Calculated properties

When N on O's site in amorphous Ga2O3 (mean over sites) is calculated with HSE06 (relaxed in HSE06) (remark: a learned potential made the glass; not checked against measurements, and a related check on crystals missed; the RPA puts such levels lower in energy), the (−1/+1) CTL below the CBM is 1.59 eV.

We ran LAK + Landauer transport on the asymmetric 52.2° grain boundary (3 -4 0)/(2 -11 10) (Σ75) in fcc Rh (remark: the same calculation in r2SCAN missed its lab check) and found that its resistance–area product (RA) is 0.403 fΩ m², its 1 − T̄ for electrons incident from the (3 -4 0) grain (T̄ = mean transmission probability) is 48.8 %, its 1 − T̄ for electrons incident from the (2 -11 10) grain (T̄ = mean transmission probability) is 48.3 % and its G/A (Landauer) is 1.205 ×10¹⁵ S/m².

We ran r²SCAN with HSE06 band edges on silicon at the oxygen position in anatase TiO2 (best-case growth conditions for incorporation, μ_Si = -1.08 eV and μ_O = -3.99 eV with the elemental standard states as zero) (remark: an unsure finite-size correction; not checked against measurements) and found that its ΔE_f(q = +6) with the Fermi energy at the VBM is -19.04 eV and its ΔH_f (E_F = E_VBM + E_g/2) is -8.14 eV.

We ran r²SCAN ΔSCF on r²SCAN+rVV10 geometries on a Ta atom (in Cl4Ta; bonded to 4 Cl, and to 2 Ru and 2 Al of the surface) of reacted TaCl5 (split into Cl4Ta (on Al and Ru) and Cl (on Al and Ru)) on clean RuAl(110) slab (surface concentration Γ = 1.00 nm⁻²) (remark: its lab check passed, but had no case like this; its calibration, in a metal, may not carry over; other products may be lower; less sure for a transition metal in a compound) and found that its tantalum 4f7/2 electron binding energy below the Fermi level after calibration against a single experimental peak is 24.26 eV.